Calculations on ScInN2 [R-3m] (at 15 GPa) with DFT-r2SCAN yield a lowest zone-centre optic mode frequency (negative when imaginary) of 165.5 cm⁻¹, a mean phonon thermal conductivity κ<sub>ph</sub> at a temperature of 300 K of 26.02 W m⁻¹ K⁻¹, a basal-plane (⊥ c) lattice thermal conductivity at T = 300 K of 27.23 W m⁻¹ K⁻¹, a κ<sub>L</sub> along the c axis at 300 K of 23.60 W m⁻¹ K⁻¹ and an orientation-averaged phonon thermal conductivity at 300 K for isotopically pure material of 26.07 W m⁻¹ K⁻¹.
With rev-vdW-DF2, we obtain for 1T-tantalum diselenide [P-3m1] (ε_[11-20] = +0.8%, uniaxial) a lowest zone-centre optic mode frequency (negative when imaginary) of 147.7 cm⁻¹.